crystal; space group; system; theory; γ_surf [J m⁻²]
tetragonal NbMn4P2 (001) surface; No. 136; 3.6 Å thick layer; PET-OMat-S (machine-learned potential); 2.15